Simulation summary

At the DFT-LDA level, PbAl2SiO6 in No. 164 shows a theoretical band gap of 0.00 eV.
At the HSE06@PBE level, an ultrathin sheet of InGaSeTe shows a theoretical band gap of 2.47 eV.
At the DFT (PBEsol) level, HfSi3O8 in No. 156 (fixed GeSi3O8 cell) shows a theoretical band gap of 4.71 eV.
At the DFT (PBEsol) level, cerium hafnium oxide (Ce2HfO6) in No. 71 (under uniaxial strain of +2% in the [100] direction) shows a theoretical band gap of 1.95 eV.
At the WC level, lead tin sulfide (PbSnS2) in No. 25 shows a theoretical band gap of 0.00 eV. Experimentally, PbSnS2 (Pnma) has an optical gap of 1.05 eV.
According to HSE06 hybrid DFT, an ultrathin sheet of HfTiAs2Br2 (both in-plane lattice constants changed by +4%) has a theoretical band gap of 2.27 eV.
At the PBE0@PBE level, RbSbF6 in No. 148 (ε_biax = +2.4% in the (10-10) plane) shows a theoretical band gap of 8.24 eV.
At the PBE0 level, Sn2Ge5Si in No. 156 (ε_biax = -2.4% in the (0001) plane) shows a theoretical band gap of 0.00 eV.